First-principles data

Q: What does TASK on r2SCAN geometries give for 4H-SiC (P63mc) with As on 0.781% of the Si sites (3.8×10²⁰ cm⁻³) (periodic array of neutral dopants, site beside 4 C (quasi-cubic), at the undoped r2SCAN lattice, site symmetry 3m, no spin-orbit coupling) (remark: the same calculation in HSE06 missed its lab check; another form is close in energy, and other methods may prefer it)?
A: The m_opt,∥c (undoped host, RBA, matched electron concentration) is 0.404 m₀ and the Drude effective mass transverse to the c axis of the dopant-free host with the same number of electrons in rigid bands is 0.384 m₀.